Relaxed structures from a DFT study of a Si dangling bond (backed by one Ge, one O and one Si) near the interface of HfO2/SiO2 on Si0.5Ge0.5(001) strained to Si

They can include metastable forms and reference structures, such as a clean host or a free molecule. Learned potentials proposed many of the starting structures, and made any amorphous part.

A reaction's end (Ge40H5Hf33O131Si82, net moment 1 μB), relaxed in r2SCAN:
291
Lattice="10.8885 0 0 0 10.8885 0 1.0953 -0.3708 38.3968" pbc="T T T"
O 2.832 2.719 0.004
O 8.384 8.01 0.027
Si 9.455 9.23 0.136
Si 4.014 3.837 0.172
Si 4.022 9.386 0.246
Si 1.579 1.711 0.259
Si 7.221 6.926 0.344
Si 1.923 6.991 0.282
Si 7.512 1.93 0.399
Si 9.16 3.679 0.434
H 6.996 10.466 0.58
Si 8.253 10.813 1.431
Si 2.825 0.069 1.492
Si 0.183 8.089 1.468
Ge 5.614 8.188 1.545
Si 5.643 2.746 1.555
Si 2.982 5.426 1.604
Ge 10.928 2.731 1.68
Si 8.293 5.4 1.725
Si 4.257 1.342 2.91
Ge 1.53 9.498 2.894
Ge 1.523 4.119 3.006
Ge 4.289 6.804 3.024
Si 9.751 6.77 2.974
Ge 9.639 1.27 3.081
Ge 6.903 4.077 3.093
Ge 7.007 9.5 3.05
Si 2.909 2.69 4.322
Si 5.563 -0.02 4.371
Si 8.318 2.708 4.436
Si 0.154 5.443 4.423
Si 8.386 8.105 4.381
Si 2.904 8.193 4.362
Ge 0.192 10.807 4.427
Ge 5.596 5.463 4.515
Ge 6.956 1.319 5.782
Ge 1.573 1.365 5.799
Ge 4.17 4.049 5.817
Si 9.698 4.06 5.806
Ge 1.558 6.806 5.767
Si 4.246 9.514 5.796
Ge 9.671 9.471 5.831
Ge 7.035 6.821 5.869
Si 2.915 -0.019 7.201
Si 8.337 -0.007 7.195
Ge 5.597 2.701 7.205
Si 11.039 2.698 7.196
Si 8.372 5.401 7.226
Si 2.885 5.466 7.209
Ge 11.071 8.124 7.235
Si 5.594 8.168 7.215
Ge 4.237 1.349 8.64
Si 9.681 1.335 8.585
Ge 1.534 4.082 8.583
Ge 6.979 4.071 8.629
Si 4.255 6.783 8.6
Ge 1.554 9.524 8.627
Ge 7.002 9.514 8.603
Ge 9.679 6.773 8.661
Ge 5.655 0.002 10.046
Si 10.988 -0.044 9.98
Si 8.33 2.666 9.992
Si 2.926 2.783 10.005
Si 5.582 5.425 10.009
Si 2.935 8.145 9.995
Si 8.343 8.172 10.047
Ge 11.065 5.41 10.071
Ge 1.532 1.345 11.25
Ge 9.611 4.042 11.424
Ge 1.577 6.828 11.439
Ge 6.958 6.782 11.403
Ge 4.287 9.492 11.424
Ge 7.019 1.363 11.513
Si 4.283 4.091 11.46
Si 9.671 9.518 11.458
Si 2.912 0.063 12.657
Ge 11.035 2.616 12.719
Si 8.29 5.444 12.829
Si 2.962 5.489 12.832
Si 11.045 8.168 12.815
Si 8.324 -0.074 12.928
Si 5.61 2.725 12.889
Ge 5.658 8.15 12.921
Ge 1.54 4.053 14.026
Ge 1.604 9.589 14.053
Si 4.232 1.291 14.166
Si 9.682 6.8 14.173
Ge 9.732 1.266 14.269
Ge 6.953 4.101 14.324
Ge 4.195 6.858 14.387
Ge 7.02 9.501 14.489
Si 2.631 2.491 15.38
Si 10.889 5.203 15.358
Si 0.535 0.174 15.53
Si 8.692 2.962 15.502
Si 3.256 8.771 15.541
Si 5.043 10.419 15.527
Si 5.833 5.754 15.661
Si 8.251 7.812 15.775
O 1.557 1.384 15.933
O 9.807 4.09 15.961
O 7.048 6.757 16.09
H 0.754 5.854 16.451
O 3.097 3.287 16.722
O 8.16 2.2 16.843
H 5.281 0.012 16.919
O 11.203 10.258 16.944
O 2.494 8.668 17.02
O 5.114 5.406 17.078
O 8.946 8.05 17.253
Si 1.293 9.354 17.892
Si 7.873 2.717 18.348
Si 2.614 3.352 18.267
O 6.496 3.562 18.257
O 10.048 5.887 18.325
O 1.09 3.954 18.376
Si 5.319 4.646 18.477
Si 9.807 7.478 18.516
O 11.243 8.219 18.559
O 9.255 3.446 18.829
O 2.699 1.866 18.877
O 3.834 4.184 18.971
Si 10.532 4.47 18.969
O 1.975 10.234 19.065
O 7.463 1.494 19.295
O 5.939 5.587 19.64
Si 2.092 0.754 19.863
O 9.02 7.734 19.943
O 0.597 1.293 20.226
O 6.695 10.071 20.312
O 10.77 4.72 20.539
Si 7.559 0.545 20.583
O 9.158 0.264 20.759
Si 6.416 5.195 21.141
O 2.965 0.594 21.208
Si 10.414 1.042 21.383
O 7.865 4.539 21.392
Si 9.231 7.996 21.536
Hf 6.031 8.805 21.647
O 5.322 4.155 21.776
O 6.419 6.668 21.842
O 10.408 8.954 21.887
O 7.111 1.214 21.976
O 3.293 5.764 21.989
Hf 9.752 4.473 22.147
O 10.055 2.425 22.229
O 4.176 8.241 22.199
O 9.358 6.587 22.394
O 7.898 8.579 22.375
O 2.883 3.152 22.501
Si 3.924 4.372 22.524
O 1.581 7.697 22.476
O 11.061 0.284 22.664
Si 3.047 7.192 22.692
O 5.421 10.289 22.904
Hf 3.182 1.043 23.12
Hf 0.721 9.239 23.44
O 11.325 4.823 23.465
O 2.612 9.962 23.613
Hf 7.622 6.65 23.656
Hf 6.611 0.86 23.864
O 4.939 1.973 23.91
O 1.618 1.819 24.057
O 6.505 5.023 24.14
O 3.873 4.612 24.18
Hf 10.464 1.547 24.285
O 8.439 1.994 24.332
O 8.894 4.878 24.271
O 3.382 7.22 24.368
O 5.915 7.633 24.355
Hf 4.469 9.206 24.45
Hf 1.876 3.836 24.495
O 11.496 7.84 24.98
Hf 10.466 6.043 25.053
O 8.769 7.469 25.106
O 10.665 10.608 25.058
O 6.251 10.16 25.219
Hf 7.537 3.621 25.332
Hf 5.075 5.94 25.303
O 3.748 0.35 25.375
O 11.032 3.086 25.58
O 1.415 5.492 25.786
O 6.615 1.685 25.873
Hf 4.577 2.215 26.044
O 2.75 3.02 26.221
O 5.623 4.027 26.252
Hf 2.189 7.33 26.329
O 3.749 8.785 26.352
O 6.735 6.288 26.639
O 3.795 6.04 26.827
O 8.634 9.786 26.844
O 9.825 6.011 26.927
Hf 6.85 -0.228 27.082
Hf 8.334 7.603 27.101
Hf 10.554 10.43 27.111
O 1.487 0.787 27.166
O 8.032 3.774 27.223
O 1.315 9.133 27.188
Hf 3.052 10.488 27.222
O 9.958 1.464 27.352
Hf 0.975 2.728 27.478
O 4.725 0.902 27.673
O 6.529 8.828 27.876
Hf 6.545 4.932 28.208
O 10.009 7.965 28.336
O 1.977 6.918 28.389
O 7.301 1.149 28.516
O 10.427 3.929 28.515
O 2.277 3.813 28.636
Hf 8.913 2.512 28.693
O 4.94 3.682 28.773
Hf 3.415 5.492 28.81
O 8.059 6.191 28.862
Hf 9.992 5.872 29.067
O 5.263 6.403 29.164
O 2.806 9.735 29.185
O 10.656 10.35 29.197
Hf 0.87 8.528 29.298
Hf 5.636 1.9 29.527
O 0.97 1.881 29.66
O 7.334 3.486 29.72
Hf 5.805 8.341 29.706
O 5.447 10.496 29.98
O 3.768 1.521 30.215
O 11.104 6.956 30.432
Hf 2.399 2.988 30.511
O 9.325 1.906 30.587
O 2.95 5.139 30.699
O 7.417 8.216 30.689
Hf 3.643 10.378 30.835
Hf 10.939 0.509 30.902
O 9.571 4.699 31.03
O 4.435 8.478 31.202
O 0.959 9.377 31.208
O 5.878 2.54 31.559
Hf 7.966 3.263 31.709
O 1.987 0.87 31.917
O 1.088 3.712 31.946
Si 10.612 4.532 32.245
Si 7.746 8.416 32.258
O 3.523 3.396 32.387
O 7.119 4.948 32.394
O 9.204 7.849 32.521
Hf 11.196 7.891 32.465
O 9.914 0.108 32.587
O 2.425 7.235 32.594
O 7.498 9.962 32.632
Si 4.86 2.63 32.836
Hf 2.543 5.202 32.773
O 7.831 1.713 32.92
O 11.272 5.831 32.931
O 3.263 9.856 33.016
O 6.532 7.606 33.075
Si 8.441 0.261 33.234
O 4.298 1.143 33.208
O 4.761 5.959 33.242
Si 2.789 0.492 33.306
O 9.79 3.605 33.332
Hf 4.099 7.963 33.259
Si 6.41 5.951 33.409
O 5.448 3.361 34.171
O 11.211 8.747 34.252
O 1.952 0.784 34.619
O 2.503 5.23 34.733
O 7.213 5.856 34.826
O 8.296 0.1 34.858
Si 10.006 3.458 34.997
O 3.51 7.638 35.159
O 11.52 2.885 35.361
O 8.772 2.572 35.488
O 9.695 4.943 35.537
O 3.493 2.56 35.642
O 9.29 7.475 35.568
Si 1.969 1.962 35.745
Si 5.121 2.818 35.695
Si 10.787 8.149 35.684
Si 7.82 1.295 35.837
O 6.206 1.593 35.796
Si 8.526 6.061 35.779
Si 2.503 6.476 35.762
O 11.882 7.006 36.016
H 5.197 9.062 36.467
O 10.845 9.206 36.945
O 5.447 3.792 36.967
O 1.872 1.257 37.201
O 2.885 5.883 37.229
O 5.661 9.524 37.177
O 8.2 0.932 37.345
O 7.922 5.923 37.282
H 10.741 3.764 37.512
O 3.988 7.886 38.319

A reaction's end (Ge40H5Hf33O131Si82, net moment 1 μB), relaxed in HSE06:
291
Lattice="10.8885 0 0 0 10.8885 0 1.0953 -0.3708 38.3968" pbc="T T T"
O 2.831 2.719 0.034
O 8.29 8.105 0.083
Si 4.015 3.831 0.178
Si 9.445 9.242 0.156
Si 1.573 1.72 0.281
Si 1.926 7.015 0.258
Si 4.001 9.413 0.255
Si 7.193 6.946 0.357
Si 7.465 1.789 0.451
Si 9.088 3.596 0.464
Si 2.797 0.08 1.513
Si 0.174 8.078 1.46
Ge 5.582 8.198 1.546
Si 8.458 0.018 1.579
Si 5.623 2.725 1.56
Si 2.999 5.458 1.585
Ge 0.048 2.775 1.689
Si 8.281 5.391 1.698
Si 4.231 1.357 2.922
Ge 1.512 9.488 2.899
Ge 1.526 4.174 2.991
Ge 4.284 6.81 3.042
Si 9.733 6.765 2.955
Ge 6.993 9.586 2.952
Ge 9.727 1.295 3.12
Ge 6.902 4.067 3.079
Si 2.891 2.721 4.313
Si 8.358 8.149 4.304
Si 5.559 0.004 4.354
Si 8.336 2.715 4.427
Si 0.144 5.468 4.421
Si 2.901 8.205 4.366
Ge 5.608 5.461 4.512
Ge 0.232 10.817 4.467
Ge 6.955 1.339 5.768
Ge 1.592 1.39 5.816
Ge 4.16 4.068 5.812
Si 9.698 4.077 5.801
Ge 1.547 6.827 5.768
Ge 7.042 6.857 5.836
Si 4.25 9.533 5.785
Ge 9.647 9.481 5.802
Si 2.934 0.002 7.2
Si 8.331 0.009 7.181
Ge 5.595 2.719 7.193
Si 11.035 2.716 7.194
Si 8.375 5.433 7.204
Si 2.878 5.487 7.204
Ge 11.051 8.146 7.222
Si 5.592 8.182 7.198
Si 9.675 1.35 8.573
Ge 4.247 1.367 8.643
Ge 1.532 4.098 8.578
Ge 6.977 4.098 8.608
Si 4.253 6.802 8.587
Ge 1.547 9.546 8.608
Ge 7 9.528 8.591
Ge 9.678 6.789 8.657
Ge 5.661 0.014 10.043
Si 10.983 -0.026 9.966
Si 8.326 2.687 9.974
Si 2.927 2.801 9.998
Si 5.576 5.444 9.994
Si 2.93 8.164 9.978
Si 8.34 8.189 10.037
Ge 11.064 5.425 10.066
Ge 1.528 1.362 11.236
Si 4.282 4.111 11.448
Ge 9.606 4.057 11.415
Ge 1.577 6.848 11.429
Ge 6.952 6.8 11.39
Ge 4.283 9.506 11.415
Si 9.668 9.535 11.444
Ge 7.02 1.383 11.504
Si 2.909 0.082 12.643
Ge 11.029 2.628 12.708
Si 2.965 5.509 12.821
Si 8.284 5.462 12.816
Si 11.038 8.184 12.801
Si 8.324 -0.06 12.914
Si 5.604 2.742 12.875
Ge 5.654 8.163 12.913
Ge 1.538 4.07 14.009
Ge 1.602 9.603 14.035
Si 4.227 1.308 14.151
Si 9.675 6.817 14.157
Ge 9.728 1.277 14.259
Ge 6.947 4.119 14.308
Ge 4.195 6.873 14.384
Ge 7.02 9.513 14.475
Si 10.879 5.216 15.336
Si 2.625 2.507 15.369
Si 0.536 0.188 15.515
Si 8.683 2.975 15.488
Si 3.256 8.79 15.524
Si 5.043 10.435 15.504
Si 5.836 5.768 15.659
Si 8.251 7.826 15.77
O 1.552 1.4 15.905
O 9.795 4.106 15.926
O 7.047 6.776 16.073
H 0.734 5.862 16.437
O 3.079 3.296 16.715
O 8.15 2.219 16.829
H 5.282 0.026 16.895
O 11.211 10.275 16.928
O 2.498 8.691 17.002
O 5.133 5.409 17.077
O 8.948 8.056 17.245
Si 1.3 9.374 17.877
Si 7.873 2.725 18.339
Si 2.603 3.366 18.261
O 6.487 3.554 18.26
O 10.062 5.908 18.328
O 1.086 3.977 18.375
Si 5.321 4.645 18.476
Si 9.814 7.496 18.512
O 11.247 8.241 18.538
O 9.248 3.472 18.8
O 2.678 1.886 18.875
O 3.831 4.192 18.952
Si 10.527 4.486 18.968
O 1.981 10.252 19.048
O 7.486 1.498 19.287
O 5.937 5.575 19.645
Si 2.085 0.765 19.858
O 9.038 7.754 19.94
O 0.586 1.28 20.227
O 6.692 10.079 20.302
O 10.746 4.712 20.539
Si 7.557 0.55 20.579
O 9.151 0.265 20.771
O 2.959 0.611 21.198
Si 6.403 5.193 21.151
Si 10.41 1.039 21.39
O 7.847 4.538 21.41
Si 9.225 7.993 21.539
Hf 6.025 8.805 21.631
O 5.305 4.165 21.787
O 6.404 6.667 21.844
O 10.393 8.945 21.922
O 7.097 1.216 21.965
O 3.281 5.771 22.004
O 10.054 2.421 22.233
Hf 9.739 4.472 22.156
O 4.18 8.241 22.206
O 9.34 6.58 22.386
O 7.885 8.568 22.362
O 2.873 3.165 22.515
Si 3.912 4.382 22.539
O 1.587 7.714 22.479
O 11.057 0.283 22.668
Si 3.047 7.202 22.702
O 5.442 10.271 22.906
Hf 3.161 1.05 23.115
O 11.302 4.816 23.479
Hf 0.723 9.242 23.453
O 2.617 9.97 23.608
Hf 7.61 6.651 23.66
Hf 6.604 0.863 23.857
O 4.917 1.953 23.903
O 1.605 1.829 24.053
O 3.865 4.617 24.191
O 6.5 5.027 24.161
Hf 10.459 1.555 24.287
O 8.429 1.999 24.334
O 8.881 4.88 24.274
O 3.381 7.226 24.372
O 5.911 7.625 24.377
Hf 1.865 3.841 24.511
Hf 4.471 9.208 24.455
O 11.487 7.837 24.985
Hf 10.451 6.042 25.067
O 8.757 7.45 25.12
O 10.661 10.62 25.063
O 6.249 10.17 25.221
Hf 7.523 3.623 25.35
Hf 5.073 5.934 25.325
O 3.74 0.344 25.389
O 11.029 3.079 25.592
O 1.405 5.496 25.785
O 6.599 1.693 25.857
Hf 4.564 2.206 26.036
O 2.738 3.017 26.225
O 5.609 4.022 26.265
Hf 2.186 7.329 26.336
O 3.735 8.789 26.348
O 6.727 6.281 26.67
O 3.787 6.044 26.839
O 9.815 6.006 26.942
O 8.635 9.769 26.86
Hf 6.853 -0.237 27.084
Hf 8.332 7.587 27.124
Hf 10.555 10.438 27.116
O 1.485 0.782 27.187
O 8.008 3.767 27.245
O 1.309 9.132 27.195
Hf 3.05 10.482 27.237
O 9.952 1.465 27.365
Hf 0.968 2.722 27.499
O 4.713 0.915 27.674
O 6.509 8.843 27.891
Hf 6.54 4.936 28.243
O 1.974 6.912 28.384
O 10.008 7.938 28.357
O 7.284 1.149 28.511
O 10.41 3.924 28.534
Hf 8.896 2.509 28.699
O 2.268 3.806 28.651
O 4.937 3.701 28.814
Hf 3.414 5.485 28.823
O 8.062 6.178 28.888
Hf 9.998 5.87 29.088
O 5.251 6.426 29.191
O 2.831 9.697 29.19
O 10.656 10.338 29.191
Hf 0.873 8.52 29.296
Hf 5.614 1.88 29.536
O 0.95 1.886 29.672
O 7.328 3.47 29.744
Hf 5.798 8.374 29.738
O 5.421 10.512 29.981
O 3.745 1.517 30.229
O 11.135 6.946 30.437
Hf 2.382 2.994 30.537
O 9.298 1.871 30.59
O 7.473 8.317 30.626
O 2.922 5.137 30.702
Hf 10.923 0.504 30.895
Hf 3.615 10.375 30.859
O 9.575 4.663 31.093
O 0.974 9.392 31.188
O 4.497 8.539 31.297
O 5.892 2.461 31.58
Hf 7.969 3.225 31.723
O 1.937 0.914 31.922
O 1.106 3.719 31.991
Si 7.819 8.398 32.197
Si 10.628 4.522 32.301
O 3.568 3.428 32.371
O 7.081 4.862 32.435
O 9.283 7.868 32.446
Hf 11.276 7.895 32.473
O 9.929 0.092 32.612
O 2.456 7.256 32.627
O 7.522 9.912 32.696
Si 4.852 2.595 32.834
Hf 2.576 5.245 32.783
O 11.287 5.839 32.944
O 7.862 1.69 32.964
O 6.649 7.525 32.962
O 3.128 9.855 32.986
O 4.24 1.124 33.192
Si 8.464 0.237 33.255
Si 2.724 0.494 33.303
O 4.78 6.018 33.315
O 9.823 3.595 33.404
Si 6.428 5.94 33.403
Hf 4.144 8.042 33.391
O 5.442 3.29 34.187
O 11.204 8.711 34.286
H 6.302 9.695 34.514
O 1.916 0.796 34.63
O 2.454 5.18 34.748
O 5.435 9.321 34.73
O 7.204 5.851 34.836
O 8.243 0.05 34.882
Si 10.014 3.437 35.059
O 3.375 7.607 35.189
O 11.526 2.885 35.439
O 8.823 2.491 35.57
O 9.644 4.904 35.605
O 9.256 7.465 35.586
O 3.5 2.514 35.678
Si 5.12 2.779 35.712
Si 10.763 8.115 35.705
H 5.315 9.319 35.688
O 6.214 1.557 35.846
Si 1.967 1.945 35.776
Si 8.499 6.051 35.799
Si 2.422 6.423 35.772
Si 7.828 1.25 35.886
O 11.797 6.931 36.065
O 5.451 3.763 36.974
O 10.829 9.181 36.964
O 1.882 1.225 37.226
O 2.845 5.863 37.244
O 7.887 5.955 37.3
O 8.152 0.788 37.387
H 10.645 3.639 37.524
O 3.966 7.926 38.261

A reaction's end (Ge40H5Hf33O131Si82, net moment 1 μB), relaxed in HSE06:
291
Lattice="10.8885 0 0 0 10.8885 0 1.0953 -0.3708 38.3968" pbc="T T T"
O 8.385 8.002 0.1
Si 3.967 3.648 0.17
Si 9.486 9.193 0.184
Si 2 7.014 0.259
Si 7.486 1.74 0.427
Si 7.262 6.866 0.374
Si 4.1 9.37 0.355
Si 9.178 3.491 0.463
Si 2.994 5.339 1.544
Si 0.246 8.047 1.484
Si 5.653 2.65 1.579
Ge 5.648 8.078 1.603
Si 8.446 10.83 1.574
Ge 0.144 2.571 1.67
Si 8.363 5.293 1.702
Si 3.047 10.82 1.838
Ge 1.568 4.038 2.975
Ge 4.312 6.672 3.032
Si 9.807 6.693 2.957
Ge 1.574 9.388 2.999
Ge 7.042 9.486 2.995
Ge 9.752 1.179 3.121
Si 4.393 1.315 3.088
Ge 6.957 3.996 3.085
Si 8.434 8.067 4.329
Si 8.39 2.631 4.434
Si 2.958 2.663 4.369
Si 0.201 5.359 4.413
Si 2.961 8.065 4.415
Ge 5.653 5.373 4.529
Ge 0.266 10.735 4.507
Si 5.679 10.799 4.457
Ge 1.638 1.315 5.837
Ge 7.063 1.256 5.836
Si 9.748 3.995 5.809
Ge 1.604 6.696 5.8
Ge 7.092 6.779 5.843
Si 4.305 9.434 5.814
Ge 9.706 9.39 5.847
Ge 4.226 3.996 5.864
Ge 5.66 2.632 7.224
Si 11.088 2.643 7.217
Si 8.423 5.352 7.214
Ge 0.227 8.043 7.242
Si 5.654 8.1 7.228
Si 2.981 10.804 7.215
Si 8.418 10.811 7.242
Si 2.941 5.398 7.258
Si 9.748 1.278 8.615
Ge 1.582 4.014 8.614
Ge 7.032 4.024 8.631
Si 4.311 6.73 8.622
Ge 1.6 9.462 8.626
Ge 7.053 9.452 8.622
Ge 4.295 1.284 8.659
Ge 9.723 6.707 8.674
Si 8.38 2.616 9.998
Si 2.981 2.719 10.024
Si 5.633 5.369 10.021
Si 2.985 8.096 10.003
Si 11.05 10.784 9.996
Ge 5.71 -0.057 10.064
Ge 11.112 5.352 10.088
Si 8.394 8.113 10.06
Ge 1.587 1.284 11.268
Ge 9.652 3.989 11.437
Ge 7.004 6.73 11.412
Ge 1.623 6.781 11.445
Ge 4.331 9.444 11.437
Ge 7.068 1.317 11.522
Si 4.332 4.039 11.469
Si 9.72 9.465 11.465
Si 2.966 0.016 12.678
Ge 11.076 2.558 12.722
Si 3.013 5.444 12.833
Si 8.334 5.397 12.838
Si 11.09 8.118 12.822
Si 8.372 -0.125 12.928
Si 5.654 2.677 12.898
Ge 5.701 8.102 12.923
Ge 1.58 4.01 14.014
Ge 1.646 9.543 14.061
Si 4.278 1.251 14.183
Si 9.721 6.757 14.175
Ge 9.768 1.219 14.276
Ge 6.989 4.064 14.328
Ge 4.234 6.824 14.389
Ge 7.059 9.454 14.482
Si 10.927 5.158 15.349
Si 2.665 2.456 15.38
Si 0.577 0.137 15.528
Si 8.727 2.923 15.5
Si 5.091 10.375 15.53
Si 3.298 8.737 15.552
Si 5.872 5.725 15.661
Si 8.287 7.776 15.771
O 1.596 1.346 15.919
O 9.846 4.046 15.942
O 7.092 6.718 16.09
H 0.79 5.799 16.447
O 3.1 3.267 16.719
O 8.187 2.178 16.845
H 5.345 -0.045 16.922
O 11.247 10.23 16.942
O 2.543 8.652 17.035
O 5.131 5.395 17.067
O 8.983 8.04 17.24
Si 1.335 9.336 17.896
O 6.521 3.568 18.23
Si 7.891 2.718 18.338
Si 2.623 3.342 18.263
O 10.075 5.886 18.315
O 1.108 3.957 18.386
Si 5.335 4.634 18.465
Si 9.839 7.475 18.508
O 11.28 8.203 18.554
O 9.267 3.453 18.814
O 2.692 1.86 18.873
O 3.854 4.164 18.954
Si 10.546 4.471 18.966
O 1.998 10.226 19.071
O 7.463 1.513 19.295
O 5.94 5.575 19.63
Si 2.089 0.75 19.86
O 9.05 7.745 19.928
O 0.587 1.274 20.213
O 6.68 10.092 20.299
O 10.756 4.723 20.535
Si 7.548 0.559 20.578
O 9.144 0.28 20.757
Si 6.392 5.211 21.141
O 2.953 0.618 21.208
Si 10.403 1.054 21.373
O 7.836 4.562 21.411
Si 9.224 8.009 21.523
Hf 6.008 8.825 21.63
O 5.291 4.186 21.779
O 6.385 6.689 21.825
O 10.382 8.973 21.906
O 7.097 1.224 21.967
O 3.267 5.799 21.994
Hf 9.731 4.493 22.141
O 10.044 2.44 22.211
O 4.156 8.272 22.183
O 7.878 8.58 22.34
O 9.341 6.602 22.379
O 2.858 3.191 22.505
Si 3.897 4.408 22.527
O 1.566 7.737 22.475
O 11.047 0.309 22.659
Si 3.03 7.231 22.688
O 5.427 10.298 22.904
Hf 3.148 1.08 23.118
Hf 0.707 9.274 23.441
O 11.286 4.847 23.465
Hf 7.598 6.679 23.636
O 2.602 9.996 23.608
Hf 6.59 0.89 23.854
O 4.909 1.99 23.893
O 1.587 1.863 24.044
O 6.48 5.063 24.141
O 3.848 4.646 24.178
Hf 10.442 1.586 24.268
O 8.413 2.035 24.32
O 8.865 4.914 24.262
O 5.893 7.665 24.341
O 3.366 7.26 24.361
Hf 4.453 9.241 24.446
Hf 1.847 3.875 24.496
Hf 10.435 6.084 25.042
O 11.471 7.88 24.979
O 10.639 -0.232 25.052
O 8.739 7.497 25.088
O 6.219 10.207 25.226
Hf 7.508 3.661 25.326
Hf 5.051 5.976 25.3
O 3.714 0.394 25.374
O 11.008 3.115 25.573
O 1.384 5.536 25.771
O 6.585 1.732 25.851
Hf 4.548 2.253 26.021
O 2.72 3.057 26.212
O 5.595 4.068 26.246
Hf 2.162 7.371 26.328
O 3.713 8.832 26.343
O 6.698 6.34 26.634
O 3.765 6.085 26.823
O 8.607 9.829 26.836
O 9.794 6.063 26.913
Hf 6.826 -0.181 27.084
Hf 8.308 7.645 27.089
Hf 10.529 10.482 27.104
O 1.457 0.827 27.163
O 7.994 3.824 27.219
O 1.289 9.179 27.187
Hf 3.021 10.531 27.219
O 9.93 1.512 27.362
Hf 0.943 2.768 27.477
O 4.697 0.96 27.658
O 6.508 8.884 27.884
Hf 6.518 4.989 28.201
O 9.987 8.005 28.324
O 1.948 6.96 28.383
O 7.267 1.209 28.504
O 10.397 3.981 28.498
O 2.248 3.85 28.633
Hf 8.881 2.573 28.69
O 4.913 3.752 28.771
Hf 3.388 5.529 28.804
O 8.032 6.249 28.839
Hf 9.965 5.928 29.053
O 5.223 6.462 29.161
O 2.777 9.787 29.186
O 10.626 10.391 29.183
Hf 0.84 8.576 29.293
Hf 5.601 1.961 29.509
O 0.929 1.933 29.648
O 7.3 3.54 29.714
Hf 5.768 8.396 29.708
O 5.412 10.553 29.959
O 3.74 1.585 30.205
O 11.069 7.012 30.427
Hf 2.354 3.035 30.512
O 9.282 1.961 30.581
O 2.906 5.168 30.691
O 7.38 8.262 30.688
Hf 3.62 10.441 30.831
Hf 10.898 0.558 30.881
O 9.53 4.765 30.992
O 4.413 8.559 31.217
O 0.903 9.431 31.201
O 5.846 2.599 31.547
Hf 7.921 3.325 31.71
O 1.952 0.929 31.885
O 1.031 3.768 31.938
Si 10.559 4.598 32.212
Si 7.71 8.473 32.251
O 3.483 3.453 32.395
O 7.077 5.012 32.41
O 9.169 7.918 32.522
Hf 11.157 7.95 32.467
O 9.883 0.158 32.567
O 2.387 7.293 32.577
O 7.463 10.022 32.607
Si 4.825 2.683 32.817
Hf 2.495 5.267 32.758
O 7.806 1.765 32.919
O 11.226 5.883 32.91
O 3.198 9.923 33.014
O 6.503 7.67 33.074
Si 8.414 0.311 33.208
O 4.261 1.191 33.164
O 4.72 6.038 33.249
Si 2.744 0.563 33.281
O 9.669 3.699 33.277
Hf 4.047 8.035 33.286
Si 6.364 6.024 33.412
O 5.453 3.39 34.147
O 11.171 8.753 34.285
O 1.899 0.92 34.571
O 2.46 5.275 34.719
O 8.296 0.123 34.831
O 7.131 5.938 34.85
Si 9.932 3.543 34.93
O 11.494 3.097 35.122
O 3.395 7.696 35.134
O 8.821 2.558 35.535
O 9.583 4.993 35.504
Si 1.908 2.195 35.587
O 3.49 2.631 35.552
O 9.232 7.528 35.612
O 6.219 1.612 35.747
Si 5.118 2.828 35.658
Si 10.748 8.158 35.715
Si 7.828 1.302 35.824
Si 8.448 6.124 35.791
Si 2.448 6.515 35.751
O 11.814 6.99 36.044
O 5.413 3.712 36.997
O 10.833 9.195 36.996
O 1.627 1.762 37.09
O 2.901 5.945 37.204
O 8.095 0.811 37.34
O 7.897 5.945 37.305
O 5.793 9.62 37.366
H 6.523 10.245 37.43
H 10.646 3.578 37.506
H 2.712 -0.18 38.04
O 3.992 2.046 38.342
O 4.055 7.925 38.323
Si 2.554 1.257 38.36
